Formula; Symmetry; experimental value; Functional; Remark; Enthalpy of formation [eV per atom]
KBiHf₂O₆; Pmm2; -; PBE; -; -2.7
Fe2Ni; Fm-3m; -; MACE-MPA-0 (machine-learned potential); -; 0.5
Cu₄WO₄; I4/mmm; -; LDA; -; -1.0
La₂Ba₂CuO₆; I4/mmm; -; PBE; -; -2.5
LuCuSSe; I4₁md; -; r2SCAN; -; -1.3
Li₂Ni₃Ga; R-3m; -; PBEsol; -; -0.2
RbAgBr₂; P-3m1; -; PET-OMat-S (machine-learned potential); -; -1.1
ordered Ba₀.₅Ca₀.₅TiO₃; P4/mmm; -; PBEsol; -; -3.2
GeSn₂N₄; Pm; -; PBE; doubtful: it includes the strain energy of another functional's geometry; 0.3
TaSSe; P-6m2; -; PBE+D3(BJ); -; -1.0
W3MoTe8; Pm; -; r2SCAN+rVV10; doubtful: it includes the strain energy of another functional's geometry; -0.1
CdTe; P63/mmc; CdTe (zincblende, F-43m): formation enthalpy -22.1 kcal/mol, or -0.479 eV/atom; PBE; -; -0.3
ordered In₀.₆Al₀.₄P; Imm2; -; PBE; doubtful: it includes the strain energy of another functional's geometry; -0.4
WMoN2; P-3m1; -; PBE; doubtful: it includes the strain energy of another functional's geometry; -0.3
TiIrO₄; Cmmm; -; PBEsol; -; -1.9
SnGe3Te4; R3m; -; optB88-vdW; -; -0.2
HfSn₃S₃Se₅; Pm; -; PET-OMat-S+D3(BJ) (machine-learned potential); -; -0.7
Sr₂TiPbO₆; P4/mmm; -; PBE; -; -2.3
Ag₂CuSn; Pmm2; -; RPBE; -; 0.1
VSnSe₄; P3m1; -; PBE+D3(BJ); -; -0.4
GaAl₂B₂N₅; R3m; -; LDA; doubtful: it includes the strain energy of another functional's geometry; -1.2
ordered Ga₀.₇₅In₀.₂₅N; Cmmm; -; PET-OMat-S+D3(BJ) (machine-learned potential); -; -0.1
ScY₂O₄Cl; P4/mmm; -; PBE; -; -3.1
SnC; P6₃mc; -; PBE; doubtful: it includes the strain energy of another functional's geometry; 0.8